1. SrGeCl4 (space group P4/nmm): optB88-vdW directional harmonic mean hole mass ⟨1/m_h*⟩⁻¹ 1.555 m_0
2. HfSiO4 (space group P-421m, tetragonal): PBE directional harmonic mean hole mass ⟨1/m_h*⟩⁻¹ 2.224 m_0
3. ordered MoS1.5Se0.25Te0.25 (space group Pm, monoclinic): GFN1-xTB (tight binding) (remark: doubtful: it relaxed to a cell whose proportions differ from the given one's by over 8%) directional harmonic mean hole mass ⟨1/m_h*⟩⁻¹ 1.206 m_0
4. ordered ScIn0.5Ga0.5S3 (space group R3, rhombohedral): r2SCAN directional harmonic mean hole mass ⟨1/m_h*⟩⁻¹ 0.568 m_0